Calculated properties

crystal & case & functional & remark & final-state energy relative to the isolated neutral dangling bond, gas-phase H$_{2}$ and a hole at the Si$_{0.75}$Ge$_{0.25}$ VBM [eV] \\
\hline
Si dangling bond with two Ge back bonds and one Si back bond near the interface between a HfO$_{2}$/SiO$_{2}$ stack and Si$_{0.75}$Ge$_{0.25}$(001) strained to the Si lattice constant & 0.6 Å into the Si0.75Ge0.25 from interface 4, the lower (001) face of Si0.75Ge0.25 against SiO2, total charge +1, reaction: Si-H + H on an anion → bare Si + H2 & HISS & one path at one site in one model; an end point may not be fully relaxed; the path dips below its end; the same calculation in HSE06 missed its lab check & 0.41 \\